Calculations on tetragonal (P42/nmc) ZrO2 doped with 6.25 at.% Si (cation basis) (lattice-matched to the polar phase's (111) plane under 0% biaxial strain, own minimum-energy orientation, cation disorder from a single Zr30Si2O64 SQS) with r2SCAN+rVV10 yield a mean Bader net atomic charge on silicon of 3.30 e, a mean Bader net atomic charge on zirconium of 2.70 e and a mean Bader net atomic charge on oxygen of -1.37 e.
With ωB97M-V//ωB97X-D3(BJ), we obtain for gaseous CoBr(CO)2⁻ (anion of: bromodicarbonylcobalt) (remark: spin-contaminated) a multiplicity of the electronic ground state of 2.
Calculations on an ordered monolayer of the alcohol C4H10O (R-OH → RO* + H*, R = butyl, H* on a surface anion) on clean monoclinic HfO2(-111) with r2SCAN+rVV10 on rev-vdW-DF2 geometries (remark: this kind of calculation missed its lab check; at one density or more, protons moved, so the layer isn't quite the equation's product) yield a surface density that minimises the energy per molecule, of the two values 2.29 and 4.58 of 2.29 molecules/nm².
Calculations on the reaction O-H* + Ti(NMe2)4 → O-Ti(NMe2)3* + HNMe2 (Ti(NMe2)4 = tetrakis(dimethylamido)titanium) at a full inhibitor layer of aniline (bound by aniline + OH* → C6H6N* + H2O; 2.7 per nm²) on a-TiO2 with a surface OH coverage of 4.1 per nm² (lateral cell area 1.46 nm², under 10 Pa of gas) with transition-state theory on optB88-vdW//r2SCAN+rVV10 (remark: not checked against measurements; one patch of a glass that a learned potential made; the top may be a constrained point on the way into the layer; with estimated vibrations) yield an Ea(from adsorbed state, 250 °C) in the Arrhenius rate law of 0.61 eV, a log10 of the surface reaction rate constant relative to the adsorbed state, k in s⁻¹, T = 250 °C of 2.2 and a base-10 logarithm of the reactive sticking coefficient, 250 °C of -3.0.
Calculations on the electron-induced cleavage of a free SiH2(CO) molecule into neutral SiH2, the CO⁺ fragment ion and 2 outgoing electrons with CCSD(T)//ωB97X-D3(BJ) (remark: not checked against measurements) yield a thermochemical onset at 0 K of 14.92 eV.
Calculations on near-interfacial V_O in model 2 of an amorphous SiO2/InGaZnO4 bilayer, both layers amorphous (at a depth of 3.4 Å in amorphous InGaZnO4 from interface 2, with 1 Ga, 1 In and 1 Zn nearest neighbors, EF = E_VBM of a-InGaZnO4, relative to molecular O2) with HISS (remark: one site in one model; includes a wider rearrangement of the stack; a lower structure may be missing; not checked against measurements) yield an E_f (q = +2) of -1.27 eV.
With rev-vdW-DF2, we obtain for a 3-layer stack of H-MoTe2 in AbA BcB CbC stacking (stacking notation starts at the bottom, capitals mark anions) (remark: not checked against measurements) a valence-band maximum (VBM) vs. vacuum above the slab of -5.013 eV and a CBM energy referenced to the top-surface vacuum level of -4.146 eV.
Calculations on a free-standing Hf0.5Zr0.5O2 slab (parent phase: monoclinic P21/c, orientation: (-111), cation layers: 6) (Hf and Zr in alternate planes, bare, doped with 1 La for Hf and 1 interstitial H per 44 Å² cell, dopants in the outermost cation layer) with LDA on r2SCAN+rVV10 geometries (remark: the same calculation in r2SCAN+rVV10 missed its lab check) yield a segregation energy relative to the film center (negative if favorable) of -2.489 eV per La.
With ωB97M-V//ωB97X-D3(BJ), we obtain for the gas-phase ion-pair formation e⁻ + GaMe2(NHtBu) → GaMe(NHtBu)⁺ + CH3⁻ + e⁻ (remark: not checked against measurements) a thermochemical onset at 0 K of 9.02 eV.
Calculations on a Zr vacancy (VZr) in monoclinic ZrO2 (P21/c, monoclinic) (net magnetization 1 μB (q = -3), 0 μB (q = -4)) with DD-r2SCAN (remark: one charge is never the lowest (negative U)) yield a generalised configuration coordinate offset ΔQ between the -3 and -4 charge states of 2.88 amu^½ Å and a largest single-atom relaxation between charge states -3 and -4 of 0.29 Å.
With r2SCAN ΔSCF, we obtain for a Zn atom (neighbours O at 1.97, 2.09, 2.13 and 2.16 Å; H at 1.65 Å; nearest metal Zn at 3.03 Å; 1.65 Å from the defect) at an O vacancy holding one H (charge +1; as H on metal; the missing O was bonded to 2 Ga and 1 Zn; nearest metals Zn at 2.2 Å, Ga at 2.2 Å, Ga at 2.4 Å, Zn at 2.8 Å and Ga at 3.2 Å) in InGaZnO4 in the amorphous phase (remark: not checked against measurements; a learned potential made the glass; without the cell's charged background, about 0.2 eV higher per unit of positive charge) a Zn 2p core-level shift (CLS) from the mean Zn binding energy in the pristine film of -0.07 eV.
Calculations on Sb-doped polar orthorhombic ZrO2 (Pca2₁) with Sb on 12.5% of cation sites and charge-compensating vacancies on 3.12% of O sites (unstressed, disorder represented by a single Zr28Sb4O62 quasirandom cell) with r2SCAN+rVV10 (remark: not checked against measurements; uncertain, as one strain is very soft) yield an isotropic aggregate bulk modulus, (KV + KR)/2 of 164 GPa and a shear modulus (Voigt–Reuss–Hill average) of 79 GPa.
Calculations on the reaction ZrBr2* + F* + SiBr4(g) → ZrBr3* + SiFBr3(g) at a top Zr atom (originally bonded to already come out onto the surface, 6.4 Å from its site, and has 6 F) on fluorinated (-111)-oriented slab of monoclinic ZrO2 with 18.0 × 10¹⁴ fluorine atoms per cm² (reconstructed surface, 1.33 nm² cell) with HSE06-D3(BJ)//r2SCAN+rVV10 (remark: not checked against measurements; a state may be metastable; the surface has many rebuilt forms, and lower ones may exist; the surface is metastable, as it has a lower form) yield a ligand uptake energy (negative = exothermic) of -0.29 eV.
Calculations on the reaction SiBrCl2* → SiCl2* + Br* on Si-terminated Mo3Si(110) with rev-vdW-DF2 yield a stretched Si-Br bond length in the TS geometry (bond breaking) of 3.02 Å, a modulus of the imaginary harmonic frequency of the transition structure on a rigid slab of 76 cm-1, a q_ads(TS), net Bader charge of -0.59 e and an E_ZPE(TS) − E_ZPE(IS) of -0.02 eV.
Calculations on an O atom (neighbours Ga at 1.87 Å (which has 4 O), Ga at 1.88 Å (3 O), In at 2.24 Å (5 O); 3.18 Å from the defect) at an O vacancy (charge +1; the missing O was bonded to 2 In and 1 Ga; nearest metals Ga at 1.9 Å, In at 2.1 Å, In at 2.4 Å, Ga at 3.0 Å and Ga at 3.4 Å) in amorphous In-Ga oxide (In:Ga = 1:2) with HSE06 on r2SCAN geometries (remark: a learned potential made the glass; this form is never the stable one in HSE06) yield a s-projected atomic spin population (PAW sphere) of 0.004 electrons and a l = 1 projected spin population in the atom's PAW augmentation sphere of 0.056 electrons.
With RPBE//rev-vdW-DF2, we obtain for the splitting of an adsorbed O2 molecule into 2 O adatoms on O-precovered Rh(111), initial O coverage 11.9 nm⁻² (supercell area of 1.01 nm²) a reverse activation barrier from the separately adsorbed products of 1.82 eV and a coverage-induced shift of the transition-state energy from its clean-surface value, both relative to the gas phase of 1.81 eV.
Calculations on substitutional C on the Si site at the I3 (T2) (0001) stacking fault in hexagonal Si (P63/mmc, hexagonal) (in the q = 0 charge state) with PBEsol on rescaled r2SCAN geometries (VASP) (remark: not checked against measurements) yield a segregation energy at the site closest to the fault plane (negative = bound) of -0.018 eV and a minimum segregation energy among sites near the fault, negative if attractive of -0.042 eV.
With rev-vdW-DF2 on r2SCAN+rVV10 geometries, we obtain for the reaction Si-O + NH3 → Si-NH2 + H-O of one molecule with one Si-O bond in FSG (SiOF) with 7 at.% F (modeled as Si36F8O68) (average of 3 typical bonds) (remark: barely checked against measurements; the glass is a bond-switching model; probably about 0.2 eV too low, to judge by coupled cluster on molecules) a reaction barrier measured from the free molecule and the empty glass of 1.41 eV.
Calculations on Si-alloyed polar Pca2₁ HfO2 with Si on 6.25% of cation sites ((001)-oriented film at -1% epitaxial strain, biaxial, one Hf30Si2O64 special quasirandom structure, uniform switching through the t-phase) with r2SCAN (remark: the same calculation in r2SCAN+rVV10 missed its lab check; the tetragonal structure is distorted; real films switch at far lower fields) yield an intrinsic switching field from the maximum slope of the energy path, forward of 13.1 MV/cm and an intrinsic coercive field from the maximum slope of the switching path, backward of 20.2 MV/cm.
With ωB97M-V without VV10//ωB97X-D3(BJ), we obtain for gaseous CoI2 (name: cobalt diiodide) (remark: not checked against measurements) a mean static electronic polarizability volume α′ of 15.3 Å³.
With HSE06 on r2SCAN geometries, we obtain for an In atom (bonded to 5 O and 1 H; to 5 O without the defect; 1.98 Å from the defect) at an O vacancy holding one H (charge +1; as H on metal; the missing O was bonded to 4 In; nearest metals In at 2.2 Å, In at 2.3 Å, In at 2.5 Å, In at 2.7 Å and Zn at 2.9 Å) in amorphous indium-zinc oxide (5:1 In:Zn) (remark: such values missed their lab check, which had only other elements; a learned potential made the glass; the sign means little, as η is near 1) a ¹¹⁵In NQCC (C_Q) of 240 MHz.
Calculations on gaseous Ir(C5Me5)(CO)2 (name: dicarbonyl(pentamethylcyclopentadienyl)iridium) with r2SCAN-D4//ωB97X-D3(BJ) (remark: not checked against measurements) yield a vertical ionisation energy (VIE) of 6.77 eV and an ionization energy (adiabatic) of 6.67 eV.
With ωB97M-V/SMD//B3LYP-D4, we obtain for the aqueous cleavage of the Ge-N bond of Ge(OH)3-NHGe(OH)3 (a cluster model of the oxidised surface of a nitride of Ge) by HCl (3 further explicit waters, etchant at 1 mol/L, its parts already together, associative path) (remark: this method missed its lab check; the change with temperature is unreliable) a Gibbs free energy barrier at 80 °C (largest rise from the reactants or any preceding minimum) of 26.5 kJ/mol and a per-bond log10 TST rate (rate in s⁻¹) for 1 M preassociated etchant at T = 80 °C of 8.9.
Calculations on iPrOH adsorbed on 4H-SiC(0001), with one OH on each top Si atom (coverage 1.02 per nm², intact) with r2SCAN+rVV10 (remark: an idealized termination) yield a deformation energy of the substrate of 0.27 eV, a deformation energy of the adsorbate of 0.01 eV, an adsorbate-surface interaction energy relative to the deformed fragments of -0.88 eV and a nonlocal dispersion contribution to the adsorption energy of -0.24 eV.